First-principles data

An O atom (bonded to 2 In, 1 Ga and 1 Zn; to 2 In and 1 Ga without the defect; 3.36 Å from the defect) at an O vacancy (charge +2; the missing O was bonded to 3 In; nearest metals In at 2.4 Å, In at 2.5 Å, In at 3.0 Å, Zn at 3.1 Å and In at 3.2 Å) in amorphous 3:1:1 indium-gallium-zinc oxide was studied in HSE06 on r2SCAN geometries (remark: such values missed their lab check; a learned potential made the glass), where its ¹⁷O quadrupolar coupling constant C_Q equals 4.58 MHz.
An S atom (bonded to H and C, and to Zr of the surface; donating an H bond to O) of intact adsorbed MeSH on hydroxylated monoclinic ZrO$_2$($\bar{1}$11) surface (4.5 bridging OH/nm²) (coverage 0.75 × 10¹⁴ cm⁻²) was studied in r2SCAN ΔSCF on r2SCAN+rVV10 geometries (remark: not checked against measurements; at best metastable, as a reacted form is lower), where its core-level S 2p3/2 binding-energy shift (relative to S bonded to H and C in gaseous MeSH) equals -0.93 eV, its initial-state part of the S 2p3/2 shift (relative to S bonded to H and C in gaseous MeSH) equals 0.71 eV and its final-state (screening) part of the S 2p3/2 shift (relative to S bonded to H and C in gaseous MeSH) equals -1.64 eV.
The reaction SiH2* → SiH* + H* (further dissociation; following SiH4 → SiH3* + H* and then SiH3* → SiH2* + H*; the grafted Si is bonded to three Co of the surface) on clean (0001) surface of Co (slab model with a 0.84 nm² lateral cell) was studied in RPBE//r2SCAN+rVV10 (remark: not checked against measurements), where its activation energy barrier (E$_a$) equals 0.02 eV and its energy barrier of the reverse step equals 0.19 eV.
The etch step (*Ge)GeCl3 + H2O(g) → *GeH + GeCl3(OH)(g) (H2O breaking the last Ge-Ge back bond) on Ge(111), with one H on each top Ge atom (1.25 nm² cell) was studied in HSE06-D3(BJ)//r2SCAN+rVV10 with a ωB97M-V cluster correction (remark: not checked against measurements), where its ΔE$_{ads}$ prior to reaction (< 0 when bound) equals -0.23 eV, its reaction energy from separated reactants to separated products equals 0.84 eV, its final-state energy relative to the separated reactants (products still adsorbed) equals 0.43 eV and its desorption energy of the gas-phase product equals 0.41 eV.
The reaction Ge-S + NH3 → Ge-NH2 + H-S of one molecule with one Ge-S bond in amorphous GeS2 (at one 2.14 Å bond picked for a low transition state, with the attacked Ge bonded to 3 S, and the leaving S to 2 Ge at an angle of 100° to the bond) was studied in r2SCAN+rVV10 (remark: this method missed its lab check on reaction energies; a learned potential made the glass; the attacked bond doesn't fully break), where its Δ$_r$G at 25 °C and gas partial pressures of 1 bar each equals -0.22 eV, its Δ$_r$G at 400 °C and gas partial pressures of 1 bar each equals 0.38 eV and its Δ$_r$G at 900 °C and gas partial pressures of 1 bar each equals 1.11 eV.
Within TASK on r2SCAN+rVV10 geometries, a metal-ferroelectric-metal stack of (001)-oriented Pca2_1 Hf$_{0.5}$Zr$_{0.5}$O$_2$ and W(001) electrodes at zero bias (8 cation layers thick, ordered alloy, bcc W strained to match the film, abrupt interfaces, single domain, polarization referenced to cubic fluorite) (remark: not checked against measurements; the electrode is strained by up to 5.2%) is found to have an E$_z$ in the film (+z along the out-of-plane polarization) of 1.9 MV/cm.
The reaction Si-CH3 + HBr → Si-Br + CH4 of one molecule with one Si-CH3 bond in carbon-doped oxide (SiCOH) with one CH3 per Si (amorphous Si$_{22}$C$_{22}$O$_{33}$H$_{66}$ model) (pre-reaction complex at one 1.84 Å Si–C bond chosen for a low-energy transition state, attacked Si bonded to 3 O and 1 C, leaving C bonded to 3 H and 1 Si at 111°, 111° and 112° to that bond) was studied in r2SCAN+rVV10 (remark: the glass is a bond-switching model), where its Bader charge on Si at the site of attack equals 3.14 e, its atoms-in-molecules (AIM) net charge of the leaving carbon equals -0.78 e, its Bader charge on the Br atom of the molecule equals -0.29 e and its transferred-H Bader charge equals 0.27 e.
An O atom (neighbours Ga at 1.93 Å (which has 3 O), In at 2.06 Å (5 O), In at 2.08 Å (4 O); 2.99 Å from the defect) at an O vacancy (charge 0; the missing O was bonded to 1 In, 1 Ga and 1 Zn; nearest metals Ga at 1.7 Å, Zn at 1.8 Å, Zn at 2.6 Å, In at 2.9 Å and Ga at 3.7 Å) in amorphous 2:1:2 indium-gallium-zinc oxide (1 eV smearing, energy calibration from the experimental ZnO peak position) was studied in LAK with a full core hole on r2SCAN geometries (remark: not checked against measurements; a learned potential made the glass), where its O K-edge absorption cross section at the 1st of 2 peaks equals 0.96 Mb and its maximum cross-section σ$_{max}$ of O K-edge absorption peak 2 of 2 equals 0.64 Mb.
Within G0W0@ωB97X-D3(BJ)//ωB97X-D3(BJ), gaseous Ir(Me-amd)(CO)2 (name: dicarbonyl(N,N'-dimethylacetamidinato)iridium) (remark: not checked against measurements) is found to have a binding energy of the occupied level numbered 7 from the HOMO, degenerate sets counted once of 11.5 eV, a binding energy of the occupied level numbered 8 from the HOMO, degenerate sets counted once of 12.3 eV, a binding energy of the occupied level numbered 9 from the HOMO, degenerate sets counted once of 13.9 eV, a binding energy of the occupied level numbered 10 from the HOMO, degenerate sets counted once of 14.4 eV, a binding energy of the occupied level numbered 11 from the HOMO, degenerate sets counted once of 14.7 eV and a binding energy of the occupied level numbered 12 from the HOMO, degenerate sets counted once of 15.0 eV.
An O atom (bonded to 4 In; 3.23 Å from the defect) at an O vacancy with one H 2.1 Å away (charge -1; as H on metal; the missing O was bonded to 2 In and 1 Ga; the metals nearest to the vacant site are Ga at 1.6 Å, In at 2.0 Å, In at 2.2 Å, In at 3.7 Å and Ga at 3.7 Å) in amorphous In-Ga mixed oxide with a molar In-to-Ga ratio of 1:1 was studied in r²SCAN (remark: such values missed their lab check; a learned potential made the glass; it may ionize in a larger cell; metals trap two of the electrons, and in HSE06 such forms are almost never as stable as charge +1), where its ¹⁷O quadrupolar coupling constant C_Q equals -1.71 MHz and its quadrupolar asymmetry parameter η$_Q$ equals 0.49.
A free-standing 2.96 nm thick (101) film of Pt2Si [I4/mmm] (27 atomic layers, both faces Pt-terminated and cut 0.82 Å above the next Si layer) was studied in PBEsol + non-self-consistent spin-orbit coupling on rescaled r2SCAN geometries, where its density of states at the Fermi level equals 0.282 states/(eV atom).
S-for-anion substituted Pca21 ZrO$_2$, 1.56% of the anion sites (polarization flipped uniformly in a stress-free Zr$_{32}$O$_{63}$S cell, polar layers and nonpolar spacers trading roles) was studied in LDA (remark: not checked against measurements; the saddle didn't fully converge), where its ferroelectric switching energy barrier equals 54.2 meV per formula unit.
gaseous MoCl2Br3 (name: tribromodichloromolybdenum) was studied in G0W0@ωB97X-D3(BJ)//ωB97X-D3(BJ) (remark: not checked against measurements), where its binding energy of the occupied level numbered 13 from the HOMO, degenerate sets counted once equals 13.3 eV, its binding energy of the occupied level numbered 14 from the HOMO, degenerate sets counted once equals 13.8 eV, its binding energy of the occupied level numbered 15 from the HOMO, degenerate sets counted once equals 14.0 eV, its binding energy of the occupied level numbered 16 from the HOMO, degenerate sets counted once equals 14.9 eV, its binding energy of the occupied level numbered 17 from the HOMO, degenerate sets counted once equals 24.0 eV and its binding energy of the occupied level numbered 18 from the HOMO, degenerate sets counted once equals 24.3 eV.
An O atom (bonded to 1 In and 3 Zn; 3.39 Å from the defect) at interstitial H (charge +1; as a hydroxyl; nearest metals Zn at 2.2 Å, Zn at 2.5 Å, In at 2.6 Å, In at 2.6 Å and In at 2.8 Å) in amorphous In-Zn mixed oxide with a molar In-to-Zn ratio of 1:2 was studied in r²SCAN (remark: such values missed their lab check; a learned potential made the glass), where its ¹⁷O quadrupolar coupling constant C_Q equals 1.85 MHz and its quadrupolar asymmetry parameter η$_Q$ equals 0.60.
Within DD-r2SCAN, Cl on C's site next to N on C's site in 4H-SiC [P63mc] (in its lowest form at each charge) (remark: not checked against measurements) is found to have a donor level (+1/0) above E$_v$ of 2.74 eV, a pressure coefficient of the (+1/0) charge transition level with respect to the valence band edge of 6 meV/GPa and a ∂(E$_{CBM}$ − ε(+1/0))/∂P of -4 meV/GPa.
Within RPBE//r2SCAN+rVV10, the reaction O-H* + AlBr3 → O-AlBr2* + HBr (first ligand exchange) on hydroxylated monoclinic-phase HfO$_2$($\bar{1}$11) at 2.3 terminal plus 2.3 bridging OH per nm² (simulation box cross-sectional area: 1.31 nm2) (remark: not checked against measurements; other bonds change too) is found to have a reaction energy from separated reactants to separated products of -0.75 eV.
GaN (wurtzite), Sr content 4.17% and Hf content 4.17% of cation sites (zero pressure, single Ga$_{44}$Sr$_2$Hf$_2$N$_{48}$ SQS realization, uniform (no nucleation or domain walls) switching through the layered hexagonal structure) was studied in GGA-PBEsol (remark: not checked against measurements), where its ferroelectric switching energy barrier equals 405.2 meV per formula unit, its total energy change on polarization reversal with the dopant configuration frozen equals 6.0 meV per formula unit and its spontaneous polarisation along c, taken as half the switched charge equals 128.6 μC/cm2.
Within optB86b-vdW, a bilayer of BiTeI (Te-Bi-I from the bottom) sliding from AbC AbC to AbC BcA stacking (atomic planes listed from the bottom, A/B/C for anions and a/b/c for cations) (remark: not checked against measurements) is found to have a lattice constant (fixed at the monolayer value) of 4.341 Å, a change in the electrostatic potential jump, upper minus lower vacuum of 20.1 mV and a half the magnitude of the change in 2D out-of-plane polarization on switching of 0.089 pC/m.
Within r2SCAN+rVV10, the reaction AlMe2* → AlMe* + Me* (further dissociation; following AlMe3 → AlMe2* + Me*; the grafted Al is bonded to four Ta of the surface) on clean (110) surface of Ta (slab model with a 1.23 nm² lateral cell) is found to have a transition-state Bader charge of the reacting Ta atom of 0.46 e, a transition-state Bader charge of the reacting Al atom of 1.04 e and a transition-state Bader charge of the reacting C atom of -0.83 e.
Within GGA-PBEsol, a single H atom adsorbed on clean AlN(10$\bar{1}$0) (remark: not checked against measurements) is found to have an adatom adsorption energy, E$_{ads}$ = E(slab+atom) − E(slab) − E(atom) of -2.533 eV.
Interstitial W in rhombohedral LaAlO3 [R-3c] was studied in HSE06 (remark: a lower state may be missing; spin-orbit coupling matters here, and is left out; less sure for a partly filled d or f shell; r2SCAN misplaces the host's 4f levels; the host's gap may be too narrow; the guest may have taken a host atom's site; this method missed its lab check), where its transition level (+5/+4) above E$_v$ equals 2.77 eV, its transition level (+5/+4) below E$_c$ equals 2.71 eV, its transition level (+4/+2) above E$_v$ equals 2.91 eV and its transition level (+4/+2) below E$_c$ equals 2.57 eV.
gaseous SbCl3(thf) (name: trichloro(tetrahydrofuran)antimony) was studied in G0W0@ωB97X-D3(BJ)//ωB97X-D3(BJ) (remark: not checked against measurements), where its binding energy of the occupied level numbered 2 from the HOMO, degenerate sets counted once equals 10.8 eV, its binding energy of the occupied level numbered 3 from the HOMO, degenerate sets counted once equals 11.1 eV, its binding energy of the occupied level numbered 4 from the HOMO, degenerate sets counted once equals 11.4 eV, its binding energy of the occupied level numbered 5 from the HOMO, degenerate sets counted once equals 11.9 eV, its binding energy of the occupied level numbered 6 from the HOMO, degenerate sets counted once equals 12.4 eV and its binding energy of the occupied level numbered 7 from the HOMO, degenerate sets counted once equals 12.4 eV.
A surface Ti atom (bonded to 9 Ti, and to O of the adsorbate; level with the adsorbate-free surface's top heavy atom; one of 2 alike) beside the adsorbed product of the step H2O → OH* + H* (H2O dissociates at a bond to H) on clean (0001) surface of titanium (coverage 0.84 × 10¹⁴ cm⁻²) was studied in r2SCAN ΔSCF on r2SCAN+rVV10 geometries (remark: its lab check passed, but had no case like this; the product may have lower forms), where its Ti 2p3/2 BE (vs. E$_F$, one-point calibration to experiment) equals 453.81 eV, its Ti 2p3/2 core-level shift with respect to the substrate line equals 0.08 eV, its initial-state Ti 2p3/2 chemical shift referenced to the substrate signal equals 0.24 eV and its final-state contribution to the Ti 2p3/2 core-level shift relative to the substrate peak equals -0.16 eV.
the reaction Ti(C6H6)2* → Ti(cyclo[CCHCHCHCHCH])(C6H6)* + H* on N/Ti-terminated TiN(100) was studied in optB88-vdW//rev-vdW-DF2 (remark: the same calculation in rev-vdW-DF2 missed its lab check; the barrier may be too low, as DFT didn't follow the whole path), where its transition-state energy relative to the adsorbed reactant equals 0.99 eV and its transition-state energy relative to the gas-phase reactant equals -0.10 eV.